We ran r²SCAN on Ni at the Σ5 (210)[001] symmetric tilt grain boundary in fcc Cu (substituting for Cu, 1.17 solute atoms per nm²) (remark: the solute's site lies off the boundary plane) and found that its d_min(Ni-Cu) is 2.39 angstrom, its Bader charge qB of the Ni impurity is -0.08 e and its change in grain boundary normal expansion with respect to the clean boundary is -0.02 angstrom.
When gaseous PtH2 (name: platinum dihydride) is calculated with r2SCAN-D4//ωB97X-D3(BJ) (remark: not checked against measurements), the vertical IE is 9.17 eV, the IP_ad is 9.17 eV, the electron affinity at the fixed neutral geometry is 0.57 eV, the electron affinity E(optimized neutral) − E(optimized anion) is 0.95 eV and the negative-ion vertical detachment energy is 1.98 eV.
We ran r²SCAN on interstitial Li in zinc-blende InP (F-43m) (charge +1) and found that its d(Li–P) for the 4 closest P atoms is 2.55 angstrom, its Li–P bond-stretching stiffness for each of the 4 P atoms closest to Li is 1.2 eV/Å², its d(Li–In) for the 6 closest In atoms is 3.06 angstrom and its Li–In bond-stretching stiffness for each of the 6 In atoms closest to Li is 0.9 eV/Å².
We ran HSE06-D3(BJ)//r2SCAN+rVV10 on the reaction O-H* + MoO2Cl2 → O-MoO2Cl* + HCl at a full inhibitor layer of aniline (bound by aniline + OH* → C6H6N* + H2O; 2.3 per nm²), less one molecule per cell, on hydroxylated monoclinic ZrO2 (-111) surface with a bridging OH density of 4.5 nm⁻² (1.33 nm² cell) (remark: not checked against measurements) and found that its E(separated products) − E(separated reactants) is -1.00 eV.
We ran r2SCAN+rVV10 on rev-vdW-DF2 geometries on one Ca atom on a substrate-free 1H-TaS2 single layer with an isolated S vacancy in the upper atomic plane of S (remark: this method missed its lab check; noisy, as this method makes the sheet falsely magnetic) and found that its relative energy of the permeation transition state (reference: isolated atom) is -0.06 eV and its energy change from an adatom on the pristine sheet to the transition state for crossing the sheet is 4.94 eV.
When paired Sr_Hf and V_O at the 180° DW on (010) in o-HfO2 (Pca2_1) (with the tetragonal pattern reversed and the polar layers in register, which is locally Pbca, charge 0, defect at (0, 0, 0) and (0.25, -0.25, -0.25) of the non-polar parent's cell, 3-fold O site, one defect per 53 Å² of wall, wall moving with oxygen crossing the cation plane) is calculated with r2SCAN on r2SCAN+rVV10 geometries (remark: not checked against measurements), the DW migration barrier, defect-free, same wall area is 0.856 eV.
When SiH2Cl2 on clean W(110) (coverage 0.88 per nm², intact) is calculated with r2SCAN+rVV10 (remark: at best metastable, as a reacted form is lower in r2SCAN+rVV10), the shortest Si-W bond length between adsorbate and surface is 2.50 angstrom, the shortest Cl-W bond length between adsorbate and surface is 2.61 angstrom, the shortest H-W bond length between adsorbate and surface is 1.81 angstrom, the largest-magnitude change in Si-H bond length on adsorption (signed) is 0.250 angstrom and the largest-magnitude change in Si-Cl bond length on adsorption (signed) is 0.198 angstrom.
We ran HSE06 on r2SCAN geometries on a Ga atom (with a share of the trapped electrons; neighbours O at 1.89, 1.92 and 1.93 Å; nearest metal Ga at 2.47 Å; 1.39 Å from the defect) at an O vacancy (charge 0; the missing O was bonded to 2 Ga and 1 Zn; nearest metals Ga at 1.4 Å, Ga at 1.4 Å, Zn at 2.1 Å, In at 3.1 Å and Zn at 3.2 Å) in amorphous mixed oxide of indium, gallium and zinc in the atomic proportions 1:1:2 (remark: such values missed their lab check; a learned potential made the glass) and found that its ⁷¹Ga quadrupolar coupling constant C_Q is 18.9 MHz and its EFG asymmetry parameter η is 0.62.
When the reaction H(g) + H* → H2(g) (abstraction by a radical) at a surface In atom on H-covered InN(0001) (H on three top atoms in four, 1.30 nm² cell) is calculated with r2SCAN+rVV10 (remark: this method missed its lab check on barriers; no saddle was found), the ΔE‡ (from the start of the path) is 0.00 eV and the energetic span δE, max(Ej − Ei) with state j after state i, desorption included is 0.16 eV.
We ran r2SCAN+rVV10//rev-vdW-DF2 on F adatom on Co(0001) (remark: the same calculation in rev-vdW-DF2 missed its lab check on binding energies) and found that its ΔG of adsorption at 200 °C and a pressure of 10 Pa, harmonic adsorbate model is -3.55 eV, its ΔG of adsorption at 300 °C and a pressure of 10 Pa, harmonic adsorbate model is -3.34 eV and its ΔG of adsorption at 400 °C and a pressure of 10 Pa, harmonic adsorbate model is -3.14 eV.
When the S vacancy in free-standing monolayer 2H-MoS2 under 2% biaxial tensile strain is calculated with rev-vdW-DF2 (remark: not checked against measurements), the E_f (q = 0) vs. α-S is 3.09 eV, the formation energy of the neutral defect under Mo-rich conditions is 1.77 eV and the formation energy of the neutral defect under S-rich conditions is 3.09 eV.
We ran DFT-LDA on an SnS-type monolayer of SnSe (at +2% strain along the armchair axis with the other axis held, uniform polarization reversal at fixed lattice) (remark: not checked against measurements) and found that its activation barrier for polarization switching is 3.08 meV per 4-atom cell.
We ran RPBE on MoSi2 (I4/mmm) (C11b structure, under a constant hydrostatic pressure of 8 GPa, in shear on (110) along [1-11], other stresses relaxed, stress and strain counted from the hydrostatic state) and found that its true shear stress τ at γ = 1.4% is 2.66 GPa, its true shear stress τ at γ = 3.5% is 6.61 GPa, its true shear stress τ at γ = 7% is 12.9 GPa, its true shear stress τ at γ = 10.5% is 18.5 GPa, its true shear stress τ at γ = 14% is 23.1 GPa and its true shear stress τ at γ = 17.5% is 26.7 GPa.
We ran binary-encounter-Bethe (BEB) theory on Hartree-Fock orbitals with an ωB97M-V threshold on gaseous CHFI (name: fluoroiodomethyl radical) (remark: not checked against measurements) and found that its electron-impact TICS at 10 eV is 0.150 Å², its electron-impact TICS at 12 eV is 0.711 Å², its electron-impact TICS at 15 eV is 1.86 Å², its electron-impact TICS at 20 eV is 3.51 Å², its electron-impact TICS at 30 eV is 5.78 Å² and its electron-impact TICS at 50 eV is 7.53 Å².
We ran harmonic transition-state theory on r2SCAN+rVV10//rev-vdW-DF2 on transfer of the cyclo-C(CHCH3)CHCHCHCH ligand from the Mo adatom of Mo(cyclo-C(CHCH3)CHCHCHCH)* to the Mo(110) surface (remark: the same calculation in rev-vdW-DF2 missed its lab check on barriers; the barrier may be far too high, as the path may not begin at the reactant's lowest pose) and found that its log10 kf(200 °C) in s⁻¹ is 7.4, its log10 kf(300 °C) in s⁻¹ is 8.4, its log10 kf(400 °C) in s⁻¹ is 9.1 and its log10 kb (s⁻¹ per site, unit coverages) at 300 °C is 8.1.
We ran GGA-PBEsol on a cluster of 4 W atoms on the clean β-Si3N4(0001) surface (unreacted with the surface) (remark: the same calculation in r2SCAN+rVV10 missed its lab check; the surface is metastable, as it has a lower form; the flat form isn't level) and found that its energy of the heaped or upright form less the flat-lying form is -0.64 eV.
We ran PBEsol ΔSCF on r2SCAN+rVV10 geometries on an O atom (in ClMoO2; bonded to Mo, and to Hf of the surface; one of 2 alike) of reacted MoO2Cl2 (split into ClMoO2 (on Hf and O) and Cl (on Hf)) on amorphous HfO2 with 6.7 F per nm² (coverage 0.84 per nm²) (remark: not checked against measurements; one small patch, and a learned potential made the glass; the surface is metastable, as it has a lower form; other products may be lower) and found that its chemical shift ΔEb of the oxygen 1s binding energy relative to oxygen bonded to molybdenum in MoO2Cl2 vapour is -1.29 eV.
We ran HSE06-D3(BJ)//r2SCAN+rVV10 on the etch step (*O)3Si(CH3) + HF(g) → (*O)3SiF + CH4(g) (HF replacing CH3) on (101) surface of α-cristobalite SiO2 with a single-silanol density of 4.9 nm⁻² (1.63 nm² cell) and found that its lowest unoccupied orbital energy ε_LUMO of the slab relative to E_vac (post-step, any volatile product removed) is -1.44 eV.
When gaseous RuCl2(CO) (name: carbonyldichlororuthenium) is calculated with r2SCAN-D4//ωB97X-D3(BJ) (remark: not checked against measurements; a ground state's spin is unsure), the IP_ad is 9.07 eV.
When an ordered monolayer of the amine C12H27N (R-NH2 → RNH2*, R = dodecyl) on clean Cu2O(111) (3.23 molecules per nm², 1 per cell) is calculated with rev-vdW-DF2 (remark: not checked against measurements; a non-stoichiometric surface may be more stable; includes a rearrangement of the surface), the per-molecule reaction energy ΔEr (from the uncoated surface and gaseous reactant, ΔEr < 0 favorable) is -2.54 eV and the area-normalised energy of reaction between the uncoated substrate and the vapour (negative when exothermic) is -8.2 eV/nm².
We ran ωB97M-V//PBE0-D3(BJ) on gaseous MnBr and found that its energy of the broken-symmetry quintet relative to the septet is 21.5 kJ/mol.
When the aqueous cleavage of the Si-Si bond of Si(OH)-Si across the dimer of a nine-atom cage cut from Si(100) and capped with H (a cluster model of silicon) by F⁻ (3 further explicit waters, etchant at 1 mol/L, associative path) is calculated with LC-ωPBE-D3(BJ)/SMD//B3LYP-D4 (remark: this method missed its lab check), the ΔG(separated reactants → reactant complex) at 25 °C is 21.6 kJ mol⁻¹, the G_rel of the 1st TS (forming Si–F bond, 25 °C, zero at separated reactants) is 79.1 kJ mol⁻¹, the relative Gibbs energy of intermediate 1 (adduct, 25 °C, separated reactants = 0) is 40.1 kJ mol⁻¹, the Gibbs energy change from the separated reactants to transition state 2 (Si–Si bond scission) at 25 °C is 58.9 kJ mol⁻¹, the Gibbs energy of the 2nd intermediate with respect to the infinitely separated reactants at 25 °C (bond ruptured, new group attached to the centre) is 49.5 kJ mol⁻¹ and the ΔG(separated reactants → H-transfer TS3) at 25 °C is 56.1 kJ mol⁻¹.
We ran r²SCAN on a free-standing [2-1-10] nanowire (d = 0.84 nm) of NbSi2 (P6222) (18 atoms per repeat, as Nb6Si12) (remark: this method missed its lab check on elements' work functions; partly reconstructed from the ideal cut) and found that its Φ is 4.59 eV.
We ran GGA-PBEsol on zinc blende AlN with Be on 4.17% of the cation sites and O on 4.17% of the anion sites (stress-free, one quasi-random Al46Be2N46O2 cell) (remark: not checked against measurements) and found that its relative energy with respect to the wurtzite phase is 44.6 meV per formula unit.